Compound  System  Theory  Remark  Log10 of the uptake rate on Cu(111) over that on SiO2 (150 °C)  Log10 of the uptake rate on Cu(111) over that on SiO2 (250 °C)  Log10 of the uptake rate on Cu(111) over that on SiO2 (350 °C)
bare Cu(111) versus amorphous SiO2 with 4.1 OH per nm²  initial uptake of Hf(NO3)4 after the inhibitor acetylacetone (enol) (100 Pa; a full layer wherever it stays), precursor at 10 Pa  transition-state theory on rev-vdW-DF2//r2SCAN+rVV10 (no better than guessing on published processes)  this method missed its lab check on sticking probabilities; first steps on ideal surfaces, not a film's selectivity; one patch of a glass that a learned potential made; the slab has a lower form; this approach missed its lab check on selectivity; uptake on Cu(111) may be too high  4.7  5.0  5.2